r2SCAN on HSE06 geometries gives a Ge–Cr defect pair (Ge_{Si}–Cr_{i}) in diamond cubic Si [Fd-3m] (charge +1, spin 5/2, about C2v symmetry, nucleus: Si with 4 Si at 2.33 to 2.35 Å, 4.8 Å from the atom with the most spin, mean of 2 alike) (remark: the isotropic part lacks core polarization) an isotropic hyperfine constant a(²⁹Si) of -3.52 MHz and a ²⁹Si anisotropic HFCC A_aniso (A∥ = A_iso + 2A_aniso) of -0.23 MHz.
HSE06 predicts that a C self-interstitial (C_{i}) in 3C-SiC [F-43m] (3C polytype, charge 0, spin 1, about D2d symmetry, nucleus: Si with 4 C at 1.78 to 1.89 Å, 1.78 Å from the atom with the most spin, mean of 4 alike) (remark: the isotropic part lacks core polarization) has an isotropic hyperfine constant a(²⁹Si) of -47.8 MHz and a ²⁹Si anisotropic HFCC A_aniso (A∥ = A_iso + 2A_aniso) of -4.18 MHz.
HSE06 gives Ga on Si's site in α-quartz SiO2 [P3221] (charge +1, spin 1, about C1 symmetry, nucleus: Si with 4 O at 1.58 to 1.69 Å, 1.69 Å from the atom with the most spin, the higher in isotropic coupling's size of 2 such) (remark: HSE06, which gave the structure, may spread the hole too far; the isotropic part lacks core polarization) an isotropic hyperfine constant a(²⁹Si) of 16.8 MHz and a ²⁹Si anisotropic HFCC A_aniso (A∥ = A_iso + 2A_aniso) of -0.43 MHz.
PBEsol on HSE06 geometries predicts that an O–P defect pair (O_{N}–P_{Si}) in beta-Si3N4 (charge -1, spin 1/2, on the N site with 3 Si at a mean 1.73 Å, about C1 symmetry, nucleus: Si with 4 N at 1.73 to 1.75 Å, 2.88 Å from the atom with the most spin) (remark: this charge is never the stable one; the isotropic part lacks core polarization) has an isotropic hyperfine constant a(²⁹Si) of -35.1 MHz and a ²⁹Si anisotropic HFCC A_aniso (A∥ = A_iso + 2A_aniso) of -2.25 MHz.